Computed values

r²SCAN (VASP, relaxed, arrangements: 3) predicts that F hopping along Si³⁺-O-Si³⁺ at a Si(110)/SiO2 interface, model D (across 13: Si-O-Si 137°) has a formation energy relative to the atom in crystalline Si of -2.11 eV.
r²SCAN (CP2K, on a learned potential's structure) predicts that the Si diffusion step along Si(0)-Si(II)-O at the Si(001)-SiO2 boundary (structure A, entry 7, 2.40 Å Si-Si bond, 136° Si-O-Si angle) has a formation energy relative to the atom in crystalline Si of 3.14 eV.
r²SCAN (VASP, on a learned potential's structure, cutoff ev: 450, mesh ang: 32, semicore: True) predicts that the Ru (11-22) GB with O_i (site 1) + V_Ru (loose site) + V_Ru (tight site) has a segregation energy per defect of -1.28 eV.
PET-MAD (a learned potential) predicts that boron diffusion along the Si²⁺-O-Si³⁺ bridge (site 19, bond angle 148°) in model B of the SiO2/Si(001) interface at a strain of +7.5% has an energy change in the hop of 0.720 eV.